Computed values

At the MACE-MPA-0 (machine-learned potential) level, the (101) surface plane of Sr₂La₄Sn₃O₂ (space group I4/mmm) (14.5-Å-thick slab) shows a surface energy of 0.68 J/m2.

At the PET-MAD-S 1.6 (machine-learned potential) level, the (001) surface plane of NaAlSe₂ (space group C2/m) (16.9-Å-thick slab) shows a surface energy of 0.48 J/m2.